Simulation summary

r2SCAN predicts that YScAs (101) (P4/nmm, #129) (14.4 Å thick film) has a vacuum work function of 2.84 eV.

r2SCAN gives KNa$_{2}$ (10$\bar{1}$0) (P6$_{3}$/mmc, #194) (6.3 Å thick film) a vacuum work function of 2.48 eV.

PBEsol gives the (100) surface of Cr3Al4 (I4/mmm) (4.5 Å film) (remark: doubtful) a vacuum work function of 3.98 eV.

HSE06 predicts that YScAuAg (110) (F$\bar{4}$3m, #216) (4.9 Å thick film) has a vacuum work function of 3.37 eV.

r2SCAN predicts that BaAg$_{2}$Al (10$\bar{1}$0) (P6$_{3}$/mmc, #194) (11.9 Å thick film) has a vacuum work function of 2.83 eV.

v2-sregTM gives Zr$_{5}$Mo (110) (P4/mmm, #123) (4.7 Å thick film) a vacuum work function of 4.09 eV.

r2SCAN gives IrGe (110) (Pnma, #62) (7.5 Å thick film) a vacuum work function of 4.80 eV.

HSE06 predicts that Ca$_{3}$Ir$_{2}$Zn$_{3}$ (001) (Cmcm, #63) (22.2 Å thick film) has a vacuum work function of 3.72 eV.

r2SCAN predicts that the (100) surface of Hf4NiGe (I422) (6.5 Å film) has a vacuum work function of 3.06 eV.

HSE06 predicts that MgGa$_{5}$ (110) (C2/m, #12) (7.3 Å thick film) has a vacuum work function of 3.94 eV.

HSE06 gives the (100) surface plane of GeMn₂SiY (I4mm, tetragonal) (5.8 Å thick) (remark: doubtful) a vacuum work function of 4.09 eV.

AM05 predicts that a (100) surface slab of Ca$_{2}$AgIn (t$_{film}$ ≈ 10 Å, surface ∥ parent {110}_cubic, outermost Ca → La) has a vacuum work function of 2.24 eV.

r²SCAN+SOC predicts that a Te substitutional on S (Te$_{\mathrm{S}}$) (next to 3 Nb) in a sheet of NiNb$_{2}$S$_{4}$Se$_{2}$ (1 of 12 replaced) (remark: doubtful) has a vacuum work function of 5.36 eV.

HSE06 gives the (010) surface of TiWB2 (Pmc21) (13.4 Å film) a vacuum work function of 4.47 eV.

r²SCAN+rVV10 predicts that Ti$_{4}$CoGe$_{3}$ (101) (I4/mcm, #140) (6.6 Å thick film) has a vacuum work function of 4.03 eV.

PBEsol gives Y$_{2}$CuAl$_{3}$ (10$\bar{1}$0) (P6$_{3}$/mmc, #194) (9.5 Å thick film) a vacuum work function of 3.26 eV.

PBEsol predicts that the (100) surface of HfCrN (P4/nmm) (7.7 Å film) (remark: doubtful) has a vacuum work function of 3.83 eV.

LDA predicts that the (110) surface of NbRh2Al (P4/mmm) (8.1 Å film) has a vacuum work function of 4.83 eV.

r2SCAN gives NbPd$_{2}$ (100) (I4/mmm, #139) (5.0 Å thick film) a vacuum work function of 4.28 eV.

PBEsol gives the (110) surface of Ti3Co2Al (P4/mmm) (8.0 Å film) a vacuum work function of 4.24 eV.

HSE03 gives a (100) surface slab of Pd$_{8}$CuIn$_{2}$ (approximately 13 Å thick, indexed in the ordered unit cell, with Sn on the outermost In sites) (remark: doubtful: this k-mesh is coarse for a metal) a vacuum work function of 4.41 eV.

BLYP predicts that the (10-10) surface of ZrPo (P63/mmc) (6.5 Å film) has a vacuum work function of 3.19 eV.

HSE06 gives Co$_{2}$PtPd (110) (P4/mmm, #123) (3.7 Å thick film) (remark: doubtful: the cells may be in different spin or electronic states, so their differences needn't come from the stated change) a vacuum work function of 4.82 eV.

r²SCAN+SOC predicts that La$_{3}$GeS$_{2}$ (11$\bar{2}$0) (P$\bar{3}$m1, #164) (6.4 Å thick film) has a vacuum work function of 2.92 eV.